Simulation summary

Task: estimate the HSE06 result for SnB2O3Cl2 (P31m).
Answer: computed E_g 3.62 eV

Q: What does rev-vdW-DF2 give for Cu5Au (C2/m)?
A: The computed E_g is 0.00 eV.

Task: estimate the HSE06 result for HfTiSe2Te2 (P3m1) (-2% biaxial strain in the (0001) plane).
Answer: computed E_g 0.00 eV

Task: estimate the HISS+SOC result for ZnHg2PbS4 (R3m) (lattice fixed to that of CdHg2ZnS4).
Answer: computed E_g 1.81 eV

Task: estimate the DD-RSH-CAM result for ScYGe2O7 (C2) (under biaxial strain of -2.4% in the (001) plane).
Answer: computed E_g 8.01 eV

Task: estimate the PBE0 result for NaHS (I4/m) ((001) in-plane biaxial strain of +2.4%, no out-of-plane cell relaxation).
Answer: computed E_g 4.59 eV

Q: What does GW (G0W0@r2SCAN) give for Sn3SeS5 (R3) (-2.25% uniaxial deformation along [11-20])?
A: The computed E_g is 2.20 eV.

Q: What does HSE06 give for SrAl4S7 (C2/c) (-2% uniaxial strain along [010])?
A: The computed E_g is 3.89 eV.